Formula & Case & Method & Remark & Result \\
\hline
CH on Si-terminated CoSi$_2$(111) with 13.5 preadsorbed Si atoms per nm² & A = 1.12 nm² & rev-vdW-DF2 & this method missed its lab check on clean surfaces & formation energy (against CH4(g) and H2(g)) 0.82 eV; change in adsorption energy from the clean surface (positive if weaker) -1.07 eV \\
gas-to-solid reaction forming one TiSi$_2$(s) from TiCl$_4$(g) and 8 SiHCl$_3$(g), with 4 SiCl$_4$(g), 2 SiCl$_2$(g) and 8 HCl(g) as by-products & - & ωB97M-V with measured sublimation enthalpies and rev-vdW-DF2's formation energy of the solid & this method missed its lab check & reaction enthalpy at 298 K 8.08 eV \\
SiH$_2$Cl$_2$ on pristine cubic (bixbyite) In$_2$O$_3$(111) & adsorbed as the whole molecule, 0.56 per square nanometre & HSE06-D3//r²SCAN+rVV10 & not checked against measurements; at best metastable, as a reacted form is lower in r2SCAN+rVV10 & adsorption energy (negative if bound) -1.17 eV \\
antipolar orthorhombic (Pbca) HfO$_2$ doped with 9.38 cat.% Zn, charge-compensated by oxygen vacancies on 4.69% of the O sites & zero stress, one Hf$_{29}$Zn$_3$O$_{61}$ special quasirandom structure (SQS) & DFT-PBEsol & not checked against measurements & shortest edge of the pseudocubic cell 5.008 Å; middle edge of the pseudocubic cell 5.067 Å; longest edge of the pseudocubic cell 5.168 Å \\
the gas-phase reaction Mo(CO)5 + HOSiH2OSiH2OH → MoH(OSiH2OSiH2OH)(CO)5 & second reactant: a molecular model of a pair of neighbouring silanols; surface modeled: silica & transition-state theory with Eckart tunneling on PBE0-D3(BJ)//ωB97X-D3(BJ) & not checked against measurements; a proton relay through the neighboring OH wasn't searched, and can be far lower & log10 of the rate constant in cm³ molecule⁻¹ s⁻¹ (100 °C, high-pressure limit) -25.8; log10 of the rate constant in cm³ molecule⁻¹ s⁻¹ (200 °C, high-pressure limit) -23.7; log10 of the rate constant in cm³ molecule⁻¹ s⁻¹ (300 °C, high-pressure limit) -22.3; log10 of the rate constant in cm³ molecule⁻¹ s⁻¹ (400 °C, high-pressure limit) -21.2 \\
gas-phase reaction In(OtBu) → In + OtBu & - & a collision-limit estimate on r²SCAN-D4//PBE0-D3(BJ) & not checked against measurements; spin-orbit coupling is treated only roughly & log10 of an upper bound on the high-pressure rate constant in s⁻¹ (200 °C) -20.4; log10 of an upper bound on the high-pressure rate constant in s⁻¹ (300 °C) -14.0; log10 of an upper bound on the high-pressure rate constant in s⁻¹ (400 °C) -9.5 \\
Ga dangling bond (backed by three N) with added O near the interface of SiO2 on the polar faces of GaN & Ga-face GaN(0001)/SiO$_2$, interface no. 1, 0.6 Å on the GaN side & TASK & one site in one model; a metastable level in HSE06; a lower structure may be missing; the passivant also bonds to other atoms; the same calculation in HSE06 missed its lab check & transition level above valence band of GaN (0/-1) 0.38 eV \\
argutite (germania) & Ge-site Ni ($\mathrm{Ni_{Ge}}$), lowest-energy structure taken separately for each charge & DFT-HSE06 & not checked against measurements & relaxation volume (charge 0) -2.2 Å³; slope of the formation energy with tensile biaxial strain in the (001) plane (charge 0) 49 meV/%; slope of the formation energy with tensile strain under uniaxial stress along [100] (charge 0) 14 meV/% \\